Q: What does r2SCAN meta-GGA give for Zr4NbC5 (I4/mmm)?
A: The compression modulus is 245 GPa.

Task: estimate the r2SCAN meta-GGA result for Li2CdSiO4 (I-42m).
Answer: compression modulus 89 GPa

Task: estimate the r2SCAN meta-GGA result for MnIrSi2 (Fm-3m).
Answer: compression modulus 271 GPa

Task: estimate the r2SCAN meta-GGA result for FeNiSb6 (C2/m).
Answer: compression modulus 88 GPa

Q: What does r2SCAN meta-GGA give for Pd6PbTe (Fm-3m)?
A: The compression modulus is 142 GPa.

Task: estimate the r2SCAN+rVV10 result for Li8Ge2TeSe7 (P21/m).
Answer: compression modulus 30 GPa

Q: What does r2SCAN+rVV10 give for SbAs (P213)?
A: The compression modulus is 29 GPa.

Task: estimate the r2SCAN meta-GGA result for Mg21Ta10N30 (P-1).
Answer: compression modulus 176 GPa